{"compound": "WZ InP", "method": "GFN1-xTB (tight binding)", "Voigt–Reuss–Hill shear modulus [GPa]": 25.38, "E_Hill [GPa]": 67.68, "elastic modulus C11 [GPa]": 103.0, "elastic modulus C12 [GPa]": 52.46, "elastic modulus C13 [GPa]": 43.18, "elastic modulus C33 [GPa]": 126.6, "expt.": "InP (F-43m): Young's modulus = 95 GPa (polycrystal); InP (zincblende, F-43m): shear modulus = 36.5 GPa (isotropic polycrystal average)"}